Computed values

Ni4AuCuSn2 (No. 166), +3% biaxial strain in the (0001) plane / DFT (PBE) / calculated band gap 0.00 eV
ZrAl5C6 (No. 12), +4.5% shear strain between [010] and [001] / DFT (PBE) / calculated band gap 0.00 eV
argutite (germanium dioxide), +1% biaxial strain in the (001) plane / GW (G0W0 from PBE) / calculated band gap 3.50 eV; vs experiment: unstrained GeO2 (rutile, P42/mnm): band gap 4.6 eV
Mg2SnGeO6 (R3) / GW (G0W0 from PBE) / calculated band gap 5.38 eV
strontium oxide (No. 225), on the lattice of BaO / GLLB-SC / calculated band gap 5.63 eV; vs experiment: unstrained SrO (phase not stated): band gap 5.7 eV (indirect, approximate)
Y3InN4 (No. 65) / DFT (LDA) / calculated band gap 0.73 eV
GaAlAs2 (No. 156) / HSEsol / calculated band gap 1.47 eV
39R-silicon carbide (No. 160), +1.5% uniaxial strain along [0001] / GFN1-xTB (tight binding) / calculated band gap 2.17 eV; vs experiment: unstrained SiC (4H, P63mc): band gap 3.26 eV (300 K)